DFT results

hexagonal lanthanum titanium antimonide (La3TiSb5) [P6_3/mcm], -3% uniaxial strain along [11-20]; DFT (PBEsol); volume 26.3 Å³ per atom
hexagonal tantalum tungsten molybdenum selenide (TaWMo2Se8) [P-6m2], -1.5% biaxial strain in the (0001) plane; rev-vdW-DF2; density of states within about 0.4 eV of the Fermi level 0.249 states/eV per atom; energy relative to the unstrained cell 6.536 meV/atom; mean in-plane stress, positive in tension -3.345 GPa
tetragonal barium strontium lutetium oxide (BaSr2Lu2O6) [I4/mmm]; r2SCAN meta-GGA; calculated band gap 2.66 eV
Y3CoZn2Al3 [P-62m]; MS-B86bl; volume 19.7 Å³ per atom
BaP2O4H4 [Ccce], +1% uniaxial strain along [001]; r²SCAN+D4; electron effective mass 0.72 electron masses
cooperite (platinum monosulfide), -1.5% biaxial strain in the (001) plane; HSE06@PBE; calculated smallest direct gap 1.518 eV; vs lab value: unstrained PtS (P42/mmc): optical gap 0.8 eV (298 K)
ramsdellite titania, +2.4% uniaxial strain along [001]; SCAN0; calculated smallest direct gap 5.318 eV; vs lab value: unstrained TiO2 (anatase, I41/amd): smallest direct gap 3.5 eV
monoclinic BiNa2S2ScSe2 [P2/m]; LC-ωPBE; calculated smallest direct gap 7.042 eV; median energy of the optical transitions 10.09 eV